First-principles data

transition-state theory on rev-vdW-DF2//r2SCAN+rVV10 gives the etch step (*Si)2(*SiCl)SiCl → (*Si)2SiCl2 + *Si (Cl moving from its neighbour; once the site has reacted with 1 Cl2) on bare Si(100)-p(2×2) buckled-dimer surface (periodic surface cell, 1.18 nm² in area) (remark: r2SCAN+rVV10 missed its lab check on barriers) a log10 of the rate constant of crossing the barrier in s⁻¹ (25 °C) of -14.6, a log10 of the rate constant of crossing the barrier in s⁻¹ (250 °C) of -2.8 and a log10 of the rate constant of crossing the barrier in s⁻¹ (600 °C) of 3.5.